According to DFT (PBEsol), CoNiCuIn [No. 47] has a calculated band gap of 0.00 eV.

According to DFT (r2SCAN), YPdAs [F-43m] (remark: without LO-TO splitting) has a highest zone-center phonon frequency of 186 cm-1.

According to DFT (r2SCAN), Rb2YScS4 [P2/m] has a volume of 25.9 Å³/atom.

According to hybrid DFT (HSE06), NaAg3ZrSe4 [No. 215] ((111) plane strained biaxially by +1%) has a calculated band gap of 2.16 eV.

At the HSE03+SOC level, BaRhCu2 [No. 166] shows a calculated band gap of 0.00 eV.

According to hybrid DFT (HSE06), Sc2S [No. 186] has a volume of 20.5 Å³/atom.

According to r2SCAN+rVV10, Au2AlGaS4 [No. 82] has a hole mass (harmonic mean over directions) of 0.460 m_e.

According to hybrid DFT (HSE06), zinc tungstate (ZnWO4) [No. 88] has a calculated smallest direct gap of 3.995 eV.